r2SCAN+rVV10 with HSE06 band edges predicts that the Li_Zn defect in MgZnSe2 (Pmn2_1) (in the growth that favours it most) (remark: further charges may be stable) has an energy of formation for net charge +1 with the electron chemical potential at the VBM of 1.59 eV, an energy of formation for net charge 0 with the electron chemical potential at the VBM of 1.02 eV and an energy of formation for net charge -1 with the electron chemical potential at the VBM of 1.61 eV.

r2SCAN with HSE06 band edges gives chalcopyrite silver gallium diselenide a p-type doping limit above the VBM of -0.27 eV and an n-type Fermi-level limit below the conduction band edge of 0.27 eV.

r2SCAN meta-GGA gives the V_Si defect in hafnon (hafnium orthosilicate) (remark: v_Si(-4) may not be converged; v_Si can rearrange into a lower defect) a (-/4-) CTL above the VBM of 2.14 eV.

r2SCAN meta-GGA gives the Si_Hf–Ti_Hf center in monoclinic hafnium dioxide (P2_1/c) a (+/0) CTL above the VBM of 0.20 eV, a (0/-) CTL above the VBM of 3.30 eV and a (-/2-) CTL above the VBM of 4.02 eV.

r2SCAN meta-GGA gives the neutral V_Sc defect in La3ScO6 (Cmc2_1) (Sc-rich) a formation energy without structural relaxation of 13.31 eV and a variation of the total magnetic moment of 1 μB.

HSE06 hybrid DFT gives the Si_B defect in CuBO2 (I-42d) (remark: further charges may be stable) a (+/-) CTL above the VBM of 2.77 eV and a (+/-) CTL below the CBM of 0.13 eV.

r2SCAN with HSE06 band edges gives Er on Sc's site in Sc11Nb3O24 (P1) (site 1a at 0.18 0.36 0.88, in the growth that favours it most) (remark: further charges may be stable) a formation energy ΔE_f with the Fermi level at the center of the bandgap of 0.53 eV.

r2SCAN meta-GGA gives the (211) surface of K2Sn2O3 (I213) (ending in O (out of KSnO) over Sn, from the bulk band edges) an EA of 1.74 eV.

r2SCAN+U gives a Ba2CoB6O12(01-15) slab (R-3) (O-terminated, with O and O beneath) a Δz of surface O (positive away from the slab center) of -0.28 angstrom.

r2SCAN+U gives a K2NaNiF6(101) slab (I4/mmm) (terminated by half a plane of Na, with K beneath) a m_loc of the uppermost Ni sites of 0.92 μB.

r2SCAN meta-GGA predicts that a FeRuO4(10-1) slab (P2_1/c) (terminated by 2 O, with FeRu beneath) has an azimuthally averaged tensile surface stress of 1.2 N/m.

r2SCAN meta-GGA predicts that an alpha-strontium carbodiimide(100) slab (N-terminated, with C beneath) has a surface energy per unit area of 0.44 J m⁻².